Calculated properties

[r2SCAN0] CsLiMoO4 (space group F-43m): net magnetic moment μ = 0.00 μ_B/atom
[r2SCAN] Na2SiO3 (space group Cmc21): net magnetic moment μ = 0.00 μ_B/atom
[r2SCAN+rVV10] monoclinic RbTcF₄ (space group C2/c, monoclinic): net magnetic moment μ = 0.00 μ_B/atom
[PBE] tetragonal Nd₂MgO₂Se₂ (space group P4₂/nmc, tetragonal) (remark: 4f moments left out): net magnetic moment μ = 0.00 μ_B/atom
[PBE] triclinic Li₄BeO₃ (space group P-1, triclinic): net magnetic moment μ = 0.00 μ_B/atom
[r2SCAN] tetragonal Er₂NiSb₂ (space group P-4m2, tetragonal) (remark: 4f moments left out): net magnetic moment μ = 0.00 μ_B/atom
[r2SCAN] hexagonal Ba₃Ga₅Si (space group P-6m2, hexagonal): net magnetic moment μ = 0.00 μ_B/atom
[r2SCAN] trigonal copper indium selenide (space group P3m1, trigonal): net magnetic moment μ = 0.00 μ_B/atom
[HSEsol] CsAg3S2 (space group P-3m1): net magnetic moment μ = 0.00 μ_B/atom
[r2SCAN] tetragonal UPt₂Si₂ (space group P4/nmm, tetragonal): net magnetic moment μ = 0.00 μ_B/atom
[r2SCAN] NaTeF5 (space group Pnma): net magnetic moment μ = 0.00 μ_B/atom
[r2SCAN] Ta3C2P (space group P63/mmc): net magnetic moment μ = 0.00 μ_B/atom